Computed values

crystal	symmetry	case	method	remark	substitution energy [eV]
orthorhombic TlCuHfSe3	Cmcm	magnesium substituting for copper, 1 in every 6 substituted	MACE-MPA-0 (machine-learned potential)	-	-1.26
L10 AuCu	-	tungsten substituting for copper, 1 in every 16 substituted	DFT-PBEsol	-	2.19
trigonal ScInGaN3	P3m1	zirconium substituting for scandium (site 2 of 2), 1 in every 6 substituted	SevenNet-l3i5 (machine-learned potential)	-	0.14
tetragonal BaTeSe2	P4mm	potassium substituting for barium, 1 in every 8 substituted	rMS-RPBEl	doubtful: it includes the strain energy of another functional's geometry	2.17
BaCrS2	P4/nmm	Fe substituting for Cr, 1 in 8	DFT-HSE06	doubtful: it includes the strain energy of another functional's geometry	0.36
L12 Pt3In	Pm-3m	tin substituting for platinum, 1 in every 24 substituted	DFT-r2SCAN	doubtful	-0.50
trigonal TiV3In2C2	P3m1	manganese substituting for titanium, 1 in every 4 substituted	DFT-r2SCAN	doubtful: it includes the strain energy of another functional's geometry	1.75
tetragonal ZnIr2Se4	I41/amd	phosphorus substituting for selenium, 1 in every 16 substituted	SevenNet-l3i5 (machine-learned potential)	-	-0.34
PtS	P42/mmc	Sn substituting for S, 1 in 16	optB86b-vdW	doubtful: it includes the strain energy of another functional's geometry	2.92
hexagonal GeSb4Te7	-	aluminum substituting for antimony (site 2 of 2), 1 in every 16 substituted	rVV10	-	-0.33
UReB3	P63/mmc	La substituting for U, 1 in 6	DFT-HSE06	doubtful: it includes the strain energy of another functional's geometry	1.75
BeAg2SnSe4	I-42m	B substituting for Be, 1 in 4	DFT-PBEsol	-	1.73
MgPb2Se3	P-3m1	Te substituting for Se (next to 6 Pb), 1 in 12	PET-OMAD-S (machine-learned potential)	-	0.55
chalcopyrite CdSiAs2	-	niobium substituting for cadmium, 1 in every 10 substituted	DFT-PBEsol	-	2.05
chalcopyrite CuInS2	I-42d	As substituting for In, 1 in 8	r2SCAN+D3(BJ)	-	2.57
hexagonal BaIr2In9	P6/mmm	iron substituting for iridium, 1 in every 4 substituted	BLYP	doubtful: it includes the strain energy of another functional's geometry	1.26
6H-SiC	P63mc	tin substituting for carbon (site 3 of 3), 1 in every 24 substituted	SCAN+rVV10	doubtful: it includes the strain energy of another functional's geometry	8.93
tetragonal BaSe2S	P-421m	potassium substituting for barium, 1 in every 8 substituted	DFT (LDA)	doubtful: it includes the strain energy of another functional's geometry	2.92
orthorhombic Na3NpO4	Fmmm	fluorine substituting for oxygen (site 2 of 3), 1 in every 16 substituted	DFT-PBEsol	-	-0.17
Mn5Si3-type Zr5Si3	P63/mcm	iron substituting for zirconium (8-fold site), 1 in every 20 substituted	MACE-MPA-0 (machine-learned potential)	-	1.17
monoclinic Zr3Nb2CN4	Cm	tungsten substituting for niobium (next to 3 C and 3 N), 1 in every 6 substituted	DFT-r2SCAN	-	1.87
rhombohedral Ti5W3C4	R3m	vanadium substituting for tungsten (site 3 of 3), 1 in every 12 substituted	r2SCAN+D3(BJ)-ATM	-	-0.52
β-Mn-type Mo3Al2C	-	zirconium substituting for molybdenum, 1 in every 12 substituted	MS0	doubtful: it includes the strain energy of another functional's geometry	-1.06
monoclinic ScTa2Fe9	C2/m	lead substituting for tantalum, 1 in every 6 substituted	DFT-PBEsol	-	2.15